Calculated properties

| crystal | symmetry | system | theory | remark | formation energy from the elements [eV per atom] | lab value |
|---|---|---|---|---|---|---|
| InAl5SbAs5 | Pmm2 | - | DFT-LDA | doubtful: it includes the strain energy of another functional's geometry | -0.35 | - |
| Au3Cu | P63/mmc | - | GGA-PBEsol | - | -0.02 | Au3Cu (phase not stated): formation enthalpy = -16.1 kJ/mol (298 K) |
| CuGa3 | Cmmm | - | DFT-LDA | doubtful: it includes the strain energy of another functional's geometry | 0.09 | - |
| C2Cl4N3P | Cmcm | - | PET-OMat-S (machine-learned potential) | doubtful: it includes the strain energy of another functional's geometry | -0.33 | - |
| CoNiCu | P3m1 | - | SevenNet-0 (machine-learned potential) | - | 0.08 | - |
| W2AlInSe8 | Cm | - | GGA-PBEsol | - | -0.37 | - |
| NaCaTlSi | F-43m | - | r2SCAN meta-GGA | - | -0.17 | - |
| Y2Se3 | R-3 | - | GGA-PBEsol | - | -1.87 | - |
| Rb2SrCdSb2 | P-4m2 | - | vdW-DF3-opt2 | - | -0.65 | - |
| Mo3Co2NiSi3 | P3m1 | - | HSE06 hybrid DFT | - | 0.20 | - |
| MgLu2O4 | Cmce | - | r2SCAN meta-GGA | - | -3.46 | - |
| CoWAs2 | P63/mmc | - | GGA-PBEsol | - | -0.18 | - |
| Cs4AuH3 | Fmmm | Fmmm ordered phase | PBEsol+D3 | doubtful: it includes the strain energy of another functional's geometry | -0.23 | - |
| SrPt2B2 | Fddd | - | GGA-PBEsol | - | -0.52 | - |
| Sc4IrCoPt2 | R-3m | - | vdW-DF2 | doubtful: it includes the strain energy of another functional's geometry | -0.98 | - |
| Zr2CrTi2Mn | Cmcm | - | HSE06 hybrid DFT | doubtful: it relaxed to a cell whose proportions differ from the given one's by over 8% | 0.44 | - |
| In2GaBP4 | I-42m | - | MS1 | - | -0.17 | - |
| Sc2V3Cu | R-3m | - | PET-OMat-S (machine-learned potential) | - | 0.09 | - |
| Co2Si3 | P-4c2 | - | r2SCAN meta-GGA | - | -0.19 | - |
| V5W3Pd4 | I4mm | I4mm configuration, 50% heteroatomic pairs | PET-OMat-S (machine-learned potential) | - | -0.04 | - |
| NaLuTe2 | R-3m | - | MACE-MPA-0 (machine-learned potential) | - | -1.31 | - |
| KNaMgCdBi2 | Pmm2 | - | r²SCAN+SOC | doubtful: it includes the strain energy of another functional's geometry | -0.46 | - |
| HfZrSi2O8 | Pm | - | MS2 | doubtful: it includes the strain energy of another functional's geometry | -3.14 | - |
| K2NaLaF6 | P4/mcc | - | GGA-PBEsol | - | -3.20 | - |
| Ta5Ag3 | C2/m | - | DFT-LDA | doubtful: it includes the strain energy of another functional's geometry | 0.38 | - |
| HfPt2Ni | I4/mmm | - | GAM | - | -0.73 | - |
| Ta2WTe3S3 | Cm | - | rev-vdW-DF2 | - | -0.64 | - |
| Na2Ge2Se5 | P21/c | - | GGA-PBEsol | - | -0.56 | - |
| TaV3Co4Ge4 | Pm | - | DFT-LDA | doubtful: it includes the strain energy of another functional's geometry | -0.38 | - |
| Ag2Sb2MnS6 | C2/m | - | HSE06 hybrid DFT | - | -0.31 | - |
| TiHf2NbO8 | Cm | - | SevenNet-l3i5 (machine-learned potential) | - | -3.12 | - |
| Hf7Te | Fm-3m | - | MS2 | doubtful: it includes the strain energy of another functional's geometry | -0.12 | - |